Q: What does GFN1-xTB (tight binding) give for orthorhombic AlB$_3$N$_4$ (Imm2) (6 GPa)?
A: The calculated band gap is 1.3 eV.

Q: What does DFT-LDA give for Pb8S6SeTe (R-3m)?
A: The calculated band gap is 0.4 eV.

When unstrained Ta2O5 (phase not stated) is measured, the band gap is 4.0 eV.
Task: estimate the r2SCAN meta-GGA result for orthorhombic Ta$_2$O$_5$ (Pmm2) (-3% biaxial strain parallel to (001)).
Answer: calculated band gap 2.6 eV

Q: What does PBE0@PBE give for rhombohedral NbKO$_3$?
A: The calculated band gap is 5.0 eV.